Calculated properties

compound, space group, case, functional, remark, result
Al₃IrCa₃Si₂, #189, "(10-10) face, 17.8 Å film", HSE06, -, WF 2.88 eV
SnHg₂GeAs₄, #82, "neutral germanium-site vacancy (V_Ge), 32-atom cell, from the pure elements", PBEsol, -, energy of formation 1.64 eV
MnAgBr₃, #12, "(010) face, 12.2 Å film", HISS, doubtful: the result may have an error that comes from the set-up or the analysis, maximum site-projected spin moment 4.702 Bohr magnetons
lanthanum diarsenide, #14, "(001) face, 10.2 Å film", HSE06, -, computed minimum vertical band gap 0.929 eV
wakefieldite (yttrium orthovanadate), -, "zinc atom occupying a vanadium lattice site (Zn_V), 1 in 8", r2SCAN+rVV10, -, total spin magnetic moment of the cell 3 Bohr magnetons; maximum site-projected spin moment 0.581 Bohr magnetons
AlIn₃As₃Sb, #25, "neutral aluminum-on-antimony antisite (Al_Sb), 32-atom cell", r2SCAN+D4, "doubtful: the moment doesn't fit the electron count, so bands are partly filled on this k-mesh", total spin magnetic moment of the cell 1.51 Bohr magnetons; maximum site-projected spin moment 0.233 Bohr magnetons
CuPdIrTi, #216, -, PBEsol, -, lattice parameter a 6.034 Å
CuPt₄Co₃, #123, -, r2SCAN, -, ΔEf -0.17 eV per atom